DFT results

compound & symmetry & case & lab value & functional & result \\
\hline
Cs2Co2Se2Cl & I4/mmm, no. 139 & - & - & r²SCAN+rVV10 & average volume per atom 25.7 Å^3/atom \\
Ho3Mg3PdIn2H3 & P-62m & - & - & r²SCAN & formation energy per atom -0.52 eV per atom \\
ZrIBr & R3m, no. 160 & - & - & HSE & computed Eg^dir 1.76 eV \\
Ti2Fe3Sb2 & R3m, no. 160 & non-spin-polarized & - & r²SCAN+rVV10 & computed bandgap 0.90 eV \\
ordered EuI1.5Br0.5 & P2_1/m, no. 11 & - & - & r²SCAN+rVV10 & average volume per atom 34.4 Å^3/atom \\
Ca4SiSBr2 & Cccm, no. 66 & - & - & r²SCAN+rVV10 & magnetic moment per atom 0.00 μB/atom \\
RbC2O2 & C2/m, no. 12 & - & - & r²SCAN & average volume per atom 16.4 Å^3/atom \\
Na2CdO2 & Pna2_1, no. 33 & - & - & a learned potential, quasi-harmonic to first order, on a structure that the potential relaxed and DFT didn't & MLIP-predicted CLTE at T = 300 K, averaged over the three axes 23.5 ppm/°C; average Grüneisen parameter at 300 K from a machine-learning potential 1.49; thermal pressure coefficient αK_T at 300 K (MLIP) 3.79 MPa/K; lattice thermal expansion coefficient (1/a)(da/dT) at 300 K with an ML potential 38.8 ppm/°C; MLIP-predicted axial thermal expansion coefficient αb at 300 K 37.5 ppm/°C; thermal expansion coefficient along the c axis at 300 K from a machine-learned potential -5.8 ppm/°C \\
NiZnAs & F-43m, no. 216 & - & - & r²SCAN & incompressibility 116 GPa \\
K3OF & R-3, no. 148 & - & - & r²SCAN & average volume per atom 22.9 Å^3/atom \\
sulfur dibromide (SBr2) & Fdd2, no. 43 & - & - & r²SCAN+rVV10 & average volume per atom 31.5 Å^3/atom \\
CaYH5 & P4/mmm, no. 123 & - & - & r²SCANh & magnetic moment per atom 0.00 μB/atom \\
KBaFe4O8 & R3 & - & - & r²SCAN & magnetic moment per atom 0.05 μB/atom \\
LaIrI & P4/nmm & - & - & r²SCAN+rVV10 & magnetic moment per atom 0.00 μB/atom \\
MnTiO4 & P-42_1m, no. 113 & element: H & - & r²SCAN+U & H intercalation capacity 80 mAh/g; maximum lattice strain upon complete hydrogen intercalation 8.1 % \\
ScVAl4 & F-43m, no. 216 & non-spin-polarized & - & r²SCAN & average volume per atom 16.2 Å^3/atom \\
Cs2PdI2Cl2 & Cmce, no. 64 & - & - & r²SCAN+rVV10 & formation energy per atom -1.44 eV per atom \\
Li2CuN & C2/m, no. 12 & - & - & HSE & average volume per atom 10.6 Å^3/atom \\
antimony trisulfide (Sb2S3) & Ama2, no. 40 & - & Sb2S3 (amorphous): formation enthalpy = -147 kJ/mol (298 K) & r²SCAN+rVV10 & formation energy per atom -0.28 eV per atom \\
LiCuPdI6 & R3, no. 146 & - & - & HSE & computed Eg^dir 1.16 eV \\
CsSc(SO4)2 & P-3m1, no. 164 & - & CsSc(SO4)2 (trigonal, anhydrous alum type, P321): density = 3.065 g/cm³ (293 K, pycnometry) & r²SCAN & density 2.99 g cm⁻³; energy above the lowest-energy combination of other phases 8 meV per atom; energy of cohesion 5.00 eV per atom \\
MoNi3B4 & P6_3/m, no. 176 & - & - & GGA-PBE & average volume per atom 8.8 Å^3/atom \\
AgOsO3 & R-3c, no. 167 & - & - & r²SCAN & average volume per atom 11.3 Å^3/atom \\
Li3B13N14 & Pm, no. 6 & - & - & r²SCANh & computed Eg^dir 1.21 eV; density 2.17 g cm⁻³; energy above the lowest-energy combination of other phases 53 meV per atom \\